Calculated properties

- PtSeTe on Mo0.5W0.5S2: r2SCAN+rVV10 binding energy 16.0 meV/Å², spacing 3.62 Å, interface dipole -0.105 eV
- Cu3Au(111) on TaN-ended Ta2N(−12−11) (ε-Fe2N structure): r2SCAN+rVV10 work of separation 3.14 J/m², work of adhesion (at most twice the metal's surface energy) 3.14 J/m², contact angle 21.8 degrees, spacing 2.14 Å
- SbI3/WS2 van der Waals heterostructure: HSE06 with r2SCAN's spin-orbit shift theoretical lower sheet's gap 2.04 eV, theoretical upper sheet's gap 2.42 eV
- Xe(100) (Fm-3m)/SiB3(100) (Imma) stack, coincidence cell 2: r2SCAN+rVV10 shortest distance across 3.05 Å